Calculated properties

Calculations on Fe4Pd7Pt (space group P-1) with r²SCAN yield an average Fe Bader charge of 0.69 e, an average Pd Bader charge of -0.33 e and an average Pt Bader charge of -0.44 e.
Calculations on Ba2Pd4SnGe3 (space group P-4m2) with r²SCAN yield an average Ba Bader charge of 1.28 e, an average Pd Bader charge of -0.66 e, an average Sn Bader charge of 0.26 e and an average Ge Bader charge of -0.06 e.
Calculations on triclinic Br5 C1 Y3 (space group P-1) with r²SCAN+rVV10 yield an average Y Bader charge of 1.80 e, an average C Bader charge of -1.62 e and an average Br Bader charge of -0.76 e.
Calculations on triclinic C1 Cl4 Cu1 Ga1 O1 (space group P-1) with r²SCAN+rVV10 yield an average Cu Bader charge of 0.74 e, an average Ga Bader charge of 1.65 e, an average C Bader charge of 1.09 e, an average O Bader charge of -1.17 e and an average Cl Bader charge of -0.58 e.
Calculations on tetragonal Mn2 O3 Pr2 Se2 (space group I4/mmm) with r²SCAN yield an average Pr Bader charge of 2.12 e, an average Mn Bader charge of 1.26 e, an average O Bader charge of -1.39 e and an average Se Bader charge of -1.30 e.
With r²SCAN+rVV10, we obtain for trigonal Ag1 Se2 Y1 (space group P3m1) an average Ag Bader charge of 0.34 e, an average Y Bader charge of 1.96 e and an average Se Bader charge of -1.15 e.
Calculations on monoclinic Ag1 Bi3 S5 (space group C2/m) with r²SCAN yield an average Ag Bader charge of 0.49 e, an average Bi Bader charge of 1.35 e and an average S Bader charge of -0.91 e.
Calculations on In15GaSn4 (space group P4/mmm) with r²SCAN yield an average In Bader charge of 0.05 e, an average Ga Bader charge of -0.11 e and an average Sn Bader charge of -0.16 e.
Calculations on orthorhombic BaZnO2 (barium zincate) (space group Cmcm) with r²SCAN yield an average Ba Bader charge of 1.53 e, an average Zn Bader charge of 1.21 e and an average O Bader charge of -1.37 e.
With r²SCAN, we obtain for orthorhombic Bi4 Br1 Nb1 O8 (space group Pbcn) an average Bi Bader charge of 1.94 e, an average Nb Bader charge of 2.86 e, an average O Bader charge of -1.24 e and an average Br Bader charge of -0.73 e.
With r²SCAN+rVV10, we obtain for monoclinic Ba1 Se6 Sn2 Zn1 (space group C2/c) an average Ba Bader charge of 1.50 e, an average Zn Bader charge of 0.83 e, an average Sn Bader charge of 1.27 e and an average Se Bader charge of -0.81 e.
With r²SCAN+rVV10, we obtain for monoclinic Bi1 I3 Sb2 Sr6 (space group C2/m) an average Sr Bader charge of 1.44 e, an average Bi Bader charge of -1.96 e, an average Sb Bader charge of -2.01 e and an average I Bader charge of -0.88 e.
Calculations on Ba2CaMoO6 (space group Fm-3m) with r²SCAN yield an average Ba Bader charge of 1.61 e, an average Ca Bader charge of 1.56 e, an average Mo Bader charge of 2.88 e and an average O Bader charge of -1.28 e.
With r²SCAN+rVV10, we obtain for tetragonal Br4 Cs1 In1 Pb1 (space group I4mm) an average Cs Bader charge of 0.86 e, an average Pb Bader charge of 1.17 e, an average In Bader charge of 0.76 e and an average Br Bader charge of -0.70 e.
With r²SCAN, we obtain for monoclinic Cr2 Se9 V4 (space group C2/c) an average Cr Bader charge of 1.24 e, an average V Bader charge of 1.37 e and an average Se Bader charge of -0.88 e.
Calculations on orthorhombic C8H4ClF3N4 (space group P212121) with r²SCAN+rVV10 yield an average C Bader charge of 0.74 e, an average H Bader charge of 0.13 e, an average N Bader charge of -1.04 e, an average Cl Bader charge of -0.19 e and an average F Bader charge of -0.68 e.
Calculations on triclinic F8 Hg1 Na2 Rb1 (space group P-1) with r²SCAN yield an average Rb Bader charge of 0.92 e, an average Na Bader charge of 0.92 e, an average Hg Bader charge of 1.83 e and an average F Bader charge of -0.57 e.
With r²SCAN+U, we obtain for trigonal Cl6 K1 Np1 Pb1 (space group P-31c) an average K Bader charge of 0.89 e, an average Pb Bader charge of 1.35 e, an average Np Bader charge of 2.11 e and an average Cl Bader charge of -0.72 e.
Calculations on orthorhombic Au1 Ir1 Zn2 (space group Cmmm) with r²SCAN yield an average Ir Bader charge of -0.73 e, an average Au Bader charge of -0.51 e and an average Zn Bader charge of 0.62 e.
Calculations on LaRuAl4Si2 (space group P4/mmm) with r²SCAN yield an average La Bader charge of 1.44 e, an average Ru Bader charge of -4.50 e, an average Al Bader charge of 1.70 e and an average Si Bader charge of -1.88 e.
Calculations on monoclinic Ir1 Pd1 Sr6 (space group C2/m) with r²SCAN+rVV10 yield an average Sr Bader charge of 0.87 e, an average Ir Bader charge of -2.97 e and an average Pd Bader charge of -2.28 e.
With r²SCAN+rVV10, we obtain for BaMgGeSe4 (space group P21/m) an average Ba Bader charge of 1.49 e, an average Mg Bader charge of 1.67 e, an average Ge Bader charge of 1.04 e and an average Se Bader charge of -1.05 e.
Calculations on orthorhombic As3 Mn4 P1 (space group Pmm2) with r²SCAN yield an average Mn Bader charge of 0.90 e, an average As Bader charge of -0.85 e and an average P Bader charge of -1.03 e.
Calculations on hexagonal B1 Ce1 Co4 (space group P6/mmm) with r²SCAN yield an average Ce Bader charge of 1.36 e, an average Co Bader charge of -0.22 e and an average B Bader charge of -0.48 e.
With r²SCAN, we obtain for Nb5B2Sb (space group I4/mcm) an average Nb Bader charge of 0.83 e, an average B Bader charge of -1.38 e and an average Sb Bader charge of -1.41 e.
With r²SCAN, we obtain for orthorhombic Sc1 Y3 (space group Pmmn) an average Y Bader charge of 0.25 e and an average Sc Bader charge of -0.74 e.
With r²SCAN+rVV10, we obtain for tetragonal Pt1 Te4 Y5 (space group I4/mmm) an average Y Bader charge of 1.67 e, an average Pt Bader charge of -2.34 e and an average Te Bader charge of -1.50 e.
With r²SCAN+rVV10, we obtain for Sn3SeS3 (space group Cmcm) an average Sn Bader charge of 1.21 e, an average Se Bader charge of -0.73 e and an average S Bader charge of -0.96 e.
With r²SCAN+rVV10, we obtain for tetragonal Nb1 Se2 Ta3 (space group P4mm) an average Ta Bader charge of 0.40 e, an average Nb Bader charge of 0.72 e and an average Se Bader charge of -0.96 e.
Calculations on La10Ge3Bi3 (space group P-62m) with r²SCAN yield an average La Bader charge of 1.13 e, an average Ge Bader charge of -1.91 e and an average Bi Bader charge of -1.70 e.
With r²SCAN, we obtain for Ti2Al (space group Cmcm) an average Ti Bader charge of 0.54 e and an average Al Bader charge of -1.08 e.
Calculations on monoclinic C10H6N4O4 (space group P21/c) with r²SCAN+rVV10 yield an average C Bader charge of 0.29 e, an average H Bader charge of 0.13 e, an average O Bader charge of -0.49 e and an average N Bader charge of -0.43 e.